- [CoF3(H2O)3] dissolved in water, octahedral, singlet: ωB97M-V/SMD//B3LYP-D4 with no outer waters lowest Co–F bond order (Wiberg) 0.38, highest Wiberg bond index (WBI) between Co and F 0.44, minimum cobalt–water Wiberg bond index 0.28, greatest Co–Ow Wiberg index among the water ligands 0.33